the (50-52)[1-210] symmetric tilt grain boundary in hcp Ru | r²SCAN | minimum Ru-Ru distance: 2.45 Å